{"formula": "ZrCo3Si6", "sg": "Cmcm, orthorhombic", "case": "spin polarisation off", "xc": "DFT-PBE", "volume per atom [Å3/atom]": 13.6}
{"formula": "BaLaMnFeO6", "sg": "I-4, tetragonal", "xc": "DFT (r2SCAN)", "remark": "the magnetic order is undecided", "magnetic moment per atom [μB/atom]": 0.80}